Calculated properties

a learned potential, at 300 K with vibrations, on a structure that the potential relaxed and DFT didn't predicts that V2Ru2Ge (R-3m) has a volume at 300 K from a machine-learned potential including vibrational effects of 13.36 Å³ per atom.
a learned potential, at 300 K with vibrations, on a structure that the potential relaxed and DFT didn't predicts that Cu2AlS3 (No. 9) has a volume at 300 K from a machine-learned potential including vibrational effects of 18.24 Å³ per atom.